Simulation summary

formula  space group  case  functional  remark  result
Al6C3N2  R-3m  Co substituting for Al (next to 3 C), 1 in 18  r²SCAN  -  substitution energy 2.83 eV
TiZrHf₂Se₈  #10  two-dimensional (2D) nanosheet, N = 2 layers  r²SCAN+D3(BJ)  -  cleavage energy 0.38 J/m2
PbNiNa₂O₄  #10  fluorine dopant on an oxygen site (next to 3 Na, 2 Ni and 1 Pb), with 12.5% fluorine  PBEsol+DMFT  -  largest lasting moment of a d shell in the paramagnet 1.895 μB; largest instantaneous moment of a d shell 1.927 μB
Ti3Ni2Au3  P-62m  Sc substituting for Ti, 1 in 9  r²SCAN+rVV10  -  substitution energy -0.65 eV
CoMn₃(110) surface  #123  slab thickness = 5.9 Å  GGA-PBEsol  doubtful  net moment 1.10 μB/atom
ZrP₂O₆F₂  -  two-dimensional (2D) nanosheet  HSE06  -  lattice constant a 5.446 Å; height between the outermost atoms 6.267 Å
SrCa2Ga2  I4/mmm  (100) surface, 12.1 Å film  r²SCAN+SOC  -  work function 2.79 eV
Re₆Cs₄Se₁₃  #15  osmium dopant on a rhenium site (site 2 of 3), 1 in every 12 substituted  HSE06  doubtful: it includes the strain energy of another functional's geometry  substitution energy 1.45 eV
Cu₃AgCo₃  #107  lithium dopant on a copper site (next to 4 Co and 8 Cu), 1 in every 15 substituted  OFR2  -  density of states within about 0.4 eV of the Fermi level 0.676 states/eV per atom; spin polarisation near the Fermi level -56.29 %; net spin moment of the cell 25.64 μB; largest spin moment on one atom 1.760 μB
RhPdBaGe₂  #119  neutral rhodium monovacancy, 25-atom host supercell, chemical potentials taken from the elemental phases  PET-OMAD-S (machine-learned potential)  doubtful: it relaxed to a cell whose proportions differ from the given one's by over 8%  defect formation energy 1.39 eV
chalcopyrite AgAlSe2  I-42d  Na substituting for Ag, 1 in 10  HSE06  -  substitution energy -1.56 eV
LN-type zinc metastannate  -  -  r²SCAN  -  volume 11.3 Å³/atom